{"compound": "chalcopyrite CdSnP₂", "space_group": "I-42d", "system": "-1.5% biaxial strain in the (001) plane", "method": "hybrid DFT (HSE06)", "(001) out-of-plane strain [%]": 1.669}
{"compound": "BaPdGa₆", "space_group": "P4/mmm", "system": "+1% biaxial strain in the (001) plane", "method": "DFT (r2SCAN)", "(001) out-of-plane strain [%]": -0.757}
{"compound": "tetragonal CsSnBr₃", "system": "+3% biaxial strain in the (001) plane", "method": "hybrid DFT (HSE06)", "(001) out-of-plane strain [%]": -1.329}
{"compound": "Sr₃Zn", "space_group": "P4/mmm", "system": "+1% biaxial strain in the (001) plane", "method": "DFT (r2SCAN)", "(001) out-of-plane strain [%]": -0.976}
{"compound": "VNi₅Cu₂", "space_group": "I4/mmm", "system": "+1.2% biaxial strain in the (001) plane", "method": "DFT (r2SCAN)", "(001) out-of-plane strain [%]": -1.676}
{"compound": "Ba₂IrO₄", "space_group": "I4/mmm", "system": "+1% biaxial strain in the (001) plane", "method": "DFT (r2SCAN)", "(001) out-of-plane strain [%]": -0.601}
{"compound": "UWN4", "space_group": "P4/mmm", "system": "+1.5% biaxial strain in the (001) plane", "method": "DFT (r2SCAN)", "(001) out-of-plane strain [%]": -0.707}
{"compound": "V₇Rh", "space_group": "I4/mmm", "system": "-2% biaxial strain in the (001) plane", "method": "DFT (r2SCAN)", "(001) out-of-plane strain [%]": 1.843}
{"compound": "Hf₅Zn₃", "space_group": "P4/mmm", "system": "-2% biaxial strain in the (001) plane", "method": "DFT (r2SCAN)", "(001) out-of-plane strain [%]": 3.010}
{"compound": "RuRhCo2Al4", "space_group": "I4/mmm", "system": "-0.75% biaxial strain in the (001) plane", "method": "DFT (r2SCAN)", "(001) out-of-plane strain [%]": 0.502}
{"compound": "MoNi5Al4", "space_group": "P4/mmm", "system": "+1% biaxial strain in the (001) plane", "method": "DFT (r2SCAN)", "(001) out-of-plane strain [%]": -1.399}
{"compound": "ScTi₂Cr₃", "space_group": "P4/mmm", "system": "+2.4% biaxial strain in the (001) plane", "method": "DFT-PBEsol", "remark": "doubtful", "(001) out-of-plane strain [%]": -1.697}